First-principles data

The etch step (*As)2(*AsBr)InBr → the surface without it + InBr(g) (InBr leaving; once the site has reacted with 1 Br2) on clean In0.5Ga0.5As(110) surface (1.46 nm² cell) was studied in r2SCAN+rVV10 (remark: not checked against measurements; it's only for a move to another site; the alloy is an ordered stand-in; the saddle may be that of another motion), where its activation barrier equals 2.16 eV, its reverse barrier (from the adsorbed products) equals 0.70 eV and its overall barrier (largest rise from any state to a later one, desorption included) equals 2.74 eV.
The reaction O-Zr(NMe2)3* → O-ZrH(NMe2)2* + MeN=CH2 (β-hydride elimination; following O-H* + Zr(NMe2)4 → O-Zr(NMe2)3* + HNMe2; the grafted Zr is bonded to two O of the surface) on hydroxylated ZrO2(-111) of the monoclinic phase, with 4.5 bridging OH groups per nm² (1.33 nm² cell) was studied in r2SCAN+rVV10 (remark: not checked against measurements), where its activation barrier equals 1.87 eV, its reverse barrier (from the adsorbed products) equals 0.18 eV and its overall barrier (largest rise from any state to a later one, desorption included) equals 2.54 eV.
The reaction GeH2* → Ge* + H2(g) (elimination from an adsorbed fragment; the group's H leaves with one of its own H atoms) bridging neighbouring atoms of two dimers in one row (Ge and Ge) on 2×1-reconstructed Ge(001), otherwise H-terminated (2.56 nm² cell) was studied in rev-vdW-DF2//r2SCAN+rVV10 (remark: not checked against measurements), where its activation barrier equals 1.43 eV and its reverse barrier (from the adsorbed products) equals 1.15 eV.
The reaction O-H* + (O)2Zr(NMe2)2* → (O)3Zr(NMe2)* + HNMe2 (later ligand exchange; following O-H* + Zr(NMe2)4 → O-Zr(NMe2)3* + HNMe2 and then O-H* + O-Zr(NMe2)3* → (O)2Zr(NMe2)2* + HNMe2; the grafted Zr is bonded to three O of the surface) on hydroxylated HfO2(001) of the monoclinic phase, with 7.6 bridging OH groups per nm² (1.06 nm² cell) was studied in RPBE//r2SCAN+rVV10 (remark: r2SCAN+rVV10 missed its lab check on barriers; may be largely strain), where its activation barrier equals 0.20 eV, its reverse barrier (from the adsorbed products) equals 1.34 eV and its overall barrier (largest rise from any state to a later one, desorption included) equals 0.22 eV.